{"compound": "Ge(100) slab with H surface coverage of 4.7 atoms per square nanometre, built from the bare p(2×2) surface with buckled dimers", "system": "1.28 nm² surface cell", "method": "r2SCAN+rVV10", "remark": "from a provisional projection", "mean H-Ge ICOHP for added H bonded to 1 Ge [eV]": -6.05, "mean H-Ge bond order (ICOBI) for added H bonded to 1 Ge": 0.93}